surface reaction MoOCl4* + H* → MoOCl3* + HCl* on the Si-terminated (112) surface of tetragonal MoSi2 | harmonic transition-state theory on RPBE//rev-vdW-DF2 (remark: the surface itself rearranges; further bonds break past the saddle) | log10 of the forward rate constant in s⁻¹ at 200 °C, per site at unit coverages -6.8 | log10 of the forward rate constant in s⁻¹ at 300 °C, per site at unit coverages -3.1 | log10 of the forward rate constant in s⁻¹ at 400 °C, per site at unit coverages -0.6 | log10 of the backward rate constant in site⁻¹ s⁻¹ at 300 °C and unit coverages 1.3
the reaction Si(CH3)3(N(C(CH3)(NCH3))(CH3))* → Si(CH3)2(N(C(CH3)(NCH3))(CH3))* + CH3* on Ir(111) | harmonic transition-state theory on RPBE//rev-vdW-DF2 (remark: the reactant is unbound in this method, so this means little) | log10 k_fwd (s⁻¹) at 200 °C 2.0 | log10 k_fwd (s⁻¹) at 300 °C 3.7 | log10 k_fwd (s⁻¹) at 400 °C 4.9
reaction Ir(EtCp)* + H* → Ir* + EtCpH* on Al/Ir-terminated IrAl(110), EtCpH: 1-ethylcyclopentadiene | harmonic transition-state theory on RPBE//rev-vdW-DF2 (remark: a much lower path may exist; DFT didn't follow the whole path) | log10 of the forward rate constant in s⁻¹ at 200 °C, per site at unit coverages -14.2 | log10 of the forward rate constant in s⁻¹ at 300 °C, per site at unit coverages -9.7 | log10 of the forward rate constant in s⁻¹ at 400 °C, per site at unit coverages -6.5 | log10 of the backward rate constant in site⁻¹ s⁻¹ at 300 °C and unit coverages 5.1
reaction CHCHC* → CHC* + CH* on Al-terminated γ-TiAl(110) | harmonic transition-state theory on rev-vdW-DF2 (remark: this method missed its lab check on barriers) | log10 k_fwd (s⁻¹) at 200 °C 8.5 | log10 k_fwd (s⁻¹) at 300 °C 9.3 | log10 k_fwd (s⁻¹) at 400 °C 9.9 | log10 of the backward rate constant in site⁻¹ s⁻¹ at 300 °C and unit coverages 4.6
decomposition of chemisorbed or physisorbed CCNH2 to surface-bound CCNH and H on Ni/Si-terminated NiSi(111) | harmonic transition-state theory on r2SCAN+rVV10//rev-vdW-DF2 (remark: the same calculation in rev-vdW-DF2 missed its lab check on barriers) | log10 k_fwd (s⁻¹) at 200 °C 3.2 | log10 k_fwd (s⁻¹) at 300 °C 4.9 | log10 k_fwd (s⁻¹) at 400 °C 6.1 | log10 of the backward rate constant in site⁻¹ s⁻¹ at 300 °C and unit coverages -1.4
CH2C(C)CH* → CH2CC* + CH* on Ru(0001) | harmonic transition-state theory on optB88-vdW//rev-vdW-DF2 (remark: the same calculation in rev-vdW-DF2 missed its lab check on barriers) | log10 k_fwd (s⁻¹) at 200 °C 5.9 | log10 k_fwd (s⁻¹) at 300 °C 7.2 | log10 k_fwd (s⁻¹) at 400 °C 8.2 | log10 of the backward rate constant in site⁻¹ s⁻¹ at 300 °C and unit coverages 1.6
bond scission in adsorbed Si3H8 yielding SiH3SiH2SiH2* + H* on the Si/Ti-terminated (131) plane of the C54 polymorph of TiSi2 (Miller indices for a < b < c) | harmonic transition-state theory on optB88-vdW//rev-vdW-DF2 (remark: the same calculation in rev-vdW-DF2 missed its lab check on barriers; it probably has a faster way to split) | log10 k_fwd (s⁻¹) at 200 °C 13.0 | log10 k_fwd (s⁻¹) at 300 °C 13.1 | log10 k_fwd (s⁻¹) at 400 °C 13.1 | log10 of the reactive sticking coefficient at 300 °C 0.0
surface reaction BHBr2_ads → BHBr_ads + Br_ads on single-crystal Mo(110) | harmonic transition-state theory on optB88-vdW//rev-vdW-DF2 (remark: the same calculation in rev-vdW-DF2 missed its lab check on barriers; the saddle is mainly another motion than the bond's breaking) | log10 k_fwd (s⁻¹) at 200 °C 12.1 | log10 k_fwd (s⁻¹) at 300 °C 12.2 | log10 k_fwd (s⁻¹) at 400 °C 12.2 | log10 of the backward rate constant in site⁻¹ s⁻¹ at 300 °C and unit coverages 1.9 | log10 of the reactive sticking coefficient at 300 °C 0.0
the reaction TiF2* + H* → TiF* + HF* on N/Ti-terminated TiN(100) | harmonic transition-state theory on optB88-vdW//rev-vdW-DF2 (remark: the same calculation in rev-vdW-DF2 missed its lab check on barriers; freeing the products takes more than this barrier; a reactant or product has no intact minimum) | log10 of the forward rate constant in s⁻¹ at 200 °C, per site at unit coverages -15.1 | log10 of the forward rate constant in s⁻¹ at 300 °C, per site at unit coverages -10.1 | log10 of the forward rate constant in s⁻¹ at 400 °C, per site at unit coverages -6.6
CCHCHCHCCHCH2CO* → CH2CHCCHCHCHC* + CO* on Rh(111) | harmonic transition-state theory on rev-vdW-DF2 (remark: this method missed its lab check on barriers) | log10 k_fwd (s⁻¹) at 200 °C 5.1 | log10 k_fwd (s⁻¹) at 300 °C 6.6 | log10 k_fwd (s⁻¹) at 400 °C 7.7 | log10 of the backward rate constant in site⁻¹ s⁻¹ at 300 °C and unit coverages -2.4
elementary step *Al(N(CH3)2)3Cl → *Al(N(CH3)2)3 + *Cl over the Al-terminated RuAl (100) facet | harmonic transition-state theory on optB88-vdW//rev-vdW-DF2 (remark: the same calculation in rev-vdW-DF2 missed its lab check on barriers) | log10 k_fwd (s⁻¹) at 200 °C 3.6 | log10 k_fwd (s⁻¹) at 300 °C 5.3 | log10 k_fwd (s⁻¹) at 400 °C 6.5 | log10 of the backward rate constant in site⁻¹ s⁻¹ at 300 °C and unit coverages 4.4
the reaction SiBr3I* → SiBr2I* + Br* on Si-terminated Mo3Si(110) | harmonic transition-state theory on optB88-vdW//rev-vdW-DF2 (remark: the same calculation in rev-vdW-DF2 missed its lab check on barriers; DFT didn't follow the whole path) | log10 k_fwd (s⁻¹) at 200 °C 12.2 | log10 k_fwd (s⁻¹) at 300 °C 12.3 | log10 k_fwd (s⁻¹) at 400 °C 12.3 | log10 of the backward rate constant in site⁻¹ s⁻¹ at 300 °C and unit coverages -1.9 | log10 of the reactive sticking coefficient at 300 °C 0.0
the reaction CHCHCH* → C2H2* + CH* on Al-terminated θ-CuAl2(001) | harmonic transition-state theory on RPBE//rev-vdW-DF2 (remark: a much lower path may exist) | log10 k_fwd (s⁻¹) at 200 °C -5.0 | log10 k_fwd (s⁻¹) at 300 °C -1.9 | log10 k_fwd (s⁻¹) at 400 °C 0.3 | log10 of the backward rate constant in site⁻¹ s⁻¹ at 300 °C and unit coverages -1.8
decomposition of chemisorbed or physisorbed N(CH3)2 to surface-bound CH3NCH2 and H on Al/Rh-terminated RhAl(110) | harmonic transition-state theory on RPBE//rev-vdW-DF2 | log10 k_fwd (s⁻¹) at 200 °C 6.6 | log10 k_fwd (s⁻¹) at 300 °C 7.7 | log10 k_fwd (s⁻¹) at 400 °C 8.5 | log10 of the backward rate constant in site⁻¹ s⁻¹ at 300 °C and unit coverages 7.3
HF* → F* + H* on Ni-terminated δ-Ni2Si(100) (b < a < c setting) | harmonic transition-state theory on RPBE//rev-vdW-DF2 | log10 k_fwd (s⁻¹) at 200 °C 6.6 | log10 k_fwd (s⁻¹) at 300 °C 7.5 | log10 k_fwd (s⁻¹) at 400 °C 8.1 | log10 of the backward rate constant in site⁻¹ s⁻¹ at 300 °C and unit coverages 1.6 | log10 of the reactive sticking coefficient at 300 °C -6.5
dissociation of CHCHCC* into CHCHC* and C* on Mo/N-terminated β-Mo2N(001) | harmonic transition-state theory on optB88-vdW//rev-vdW-DF2 (remark: the same calculation in rev-vdW-DF2 missed its lab check on barriers; a much lower path may exist) | log10 k_fwd (s⁻¹) at 200 °C -1.1 | log10 k_fwd (s⁻¹) at 300 °C 1.4 | log10 k_fwd (s⁻¹) at 400 °C 3.1 | log10 of the backward rate constant in site⁻¹ s⁻¹ at 300 °C and unit coverages -1.8
reaction cyclo[CH(Si)CHCHCHCH]* → (Cp)* + Si* on Si-terminated NbSi2(10-12) | harmonic transition-state theory on optB88-vdW//rev-vdW-DF2 (remark: the same calculation in rev-vdW-DF2 missed its lab check on barriers; the barrier may be too low, as DFT didn't follow the whole path) | log10 k_fwd (s⁻¹) at 200 °C 3.4 | log10 k_fwd (s⁻¹) at 300 °C 5.3 | log10 k_fwd (s⁻¹) at 400 °C 6.6 | log10 of the backward rate constant in site⁻¹ s⁻¹ at 300 °C and unit coverages 5.6
the reaction Ta(N(CH3)2)3(NH3)* → Ta(HN(CH3)2)(N(CH3)2)2(NH2)* on N-terminated ε-TaN(10-11) | harmonic transition-state theory on rev-vdW-DF2 (remark: this method missed its lab check on barriers) | log10 k_fwd (s⁻¹) at 200 °C 5.8 | log10 k_fwd (s⁻¹) at 300 °C 7.1 | log10 k_fwd (s⁻¹) at 400 °C 8.0 | log10 of the reverse rate constant in s⁻¹ at 300 °C 5.5
reaction RhCp(CO)2* → RhCp(CO)* + CO* on Si-terminated MnP-type RhSi(011) (axes b < a < c) | harmonic transition-state theory on r2SCAN+rVV10//rev-vdW-DF2 (remark: the same calculation in rev-vdW-DF2 missed its lab check on barriers; the barrier may be too low, as DFT didn't follow the whole path) | log10 k_fwd (s⁻¹) at 200 °C 8.4 | log10 k_fwd (s⁻¹) at 300 °C 9.3 | log10 k_fwd (s⁻¹) at 400 °C 9.9 | log10 of the backward rate constant in site⁻¹ s⁻¹ at 300 °C and unit coverages 2.8 | log10 of the reactive sticking coefficient at 300 °C 0.0
surface reaction CH2C(CH2)NH_ads → CH2C(CH2)N_ads + H_ads on single-crystal Cu(111) | harmonic transition-state theory on optB88-vdW//rev-vdW-DF2 (remark: the same calculation in rev-vdW-DF2 missed its lab check on barriers) | log10 k_fwd (s⁻¹) at 200 °C -3.1 | log10 k_fwd (s⁻¹) at 300 °C -0.2 | log10 k_fwd (s⁻¹) at 400 °C 1.8 | log10 of the backward rate constant in site⁻¹ s⁻¹ at 300 °C and unit coverages 5.1
the reaction CH3CH(CH)NC(CH3)N* + O* → CH3CH(C)NC(CH3)N* + OH* on Co(0001) | harmonic transition-state theory on RPBE//rev-vdW-DF2 | log10 of the forward rate constant in s⁻¹ at 200 °C, per site at unit coverages -0.5 | log10 of the forward rate constant in s⁻¹ at 300 °C, per site at unit coverages 1.9 | log10 of the forward rate constant in s⁻¹ at 400 °C, per site at unit coverages 3.6 | log10 of the backward rate constant in site⁻¹ s⁻¹ at 300 °C and unit coverages 0.2
SiH2Cl2(ads) → SiHCl2(ads) + H(ads) on Si-terminated CoSi2(111) | harmonic transition-state theory on rev-vdW-DF2 (remark: this method missed its lab check on barriers; the saddle is mainly another motion than the bond's breaking) | log10 k_fwd (s⁻¹) at 200 °C 8.9 | log10 k_fwd (s⁻¹) at 300 °C 9.4 | log10 k_fwd (s⁻¹) at 400 °C 9.9 | log10 of the backward rate constant in site⁻¹ s⁻¹ at 300 °C and unit coverages 1.0 | log10 of the reactive sticking coefficient at 300 °C -3.5
[Al(N(CH3)2)2(acac)](ad) → [Al(N(CH3)2)(acac)](ad) + N(CH3)2(ad) on Al3Sc(111) (Al/Sc termination), acac: acetylacetonate | harmonic transition-state theory on r2SCAN+rVV10//rev-vdW-DF2 (remark: the same calculation in rev-vdW-DF2 missed its lab check on barriers) | log10 k_fwd (s⁻¹) at 200 °C 2.9 | log10 k_fwd (s⁻¹) at 300 °C 4.8 | log10 k_fwd (s⁻¹) at 400 °C 6.1 | log10 of the backward rate constant in site⁻¹ s⁻¹ at 300 °C and unit coverages 4.4 | log10 of the reactive sticking coefficient at 300 °C 0.0
*SiCl2 → *SiCl + *Cl on t-WSi2(112) (tetragonal phase, Si-terminated) | harmonic transition-state theory on r2SCAN+rVV10//rev-vdW-DF2 (remark: the same calculation in rev-vdW-DF2 missed its lab check on barriers) | log10 k_fwd (s⁻¹) at 200 °C 8.8 | log10 k_fwd (s⁻¹) at 300 °C 9.4 | log10 k_fwd (s⁻¹) at 400 °C 9.9 | log10 of the backward rate constant in site⁻¹ s⁻¹ at 300 °C and unit coverages 6.7 | log10 of the reactive sticking coefficient at 300 °C 0.0